First-principles data

With HSE06, we obtain for Cu2TeCl2 [R3] a calculated direct band gap of 1.40 eV and a calculated band-gap energy (incl. SOC) of 1.14 eV.